DFT results

fluorinated m-HfO$_2$(-111) slab with 18.3 F atoms per nm² of surface, O atom (bonded to C and Si; one of 2 alike) of intact adsorbed Si(OEt)4, surface concentration Γ = 0.76 nm⁻² by r²SCAN on r²SCAN+rVV10 geometries (remark: the surface is metastable, as it has a lower form; a bond of the surface opens) -> Bader charge of O (ground state) -1.40 e, Bader charge of O (with the core hole, counting its charge) -0.78 e, adsorbate's gain of Bader electrons with the core hole (which overstates the charge transfer) 0.08, range of the initial-state O 1s shifts over the like atoms (highest less lowest) 0.23 eV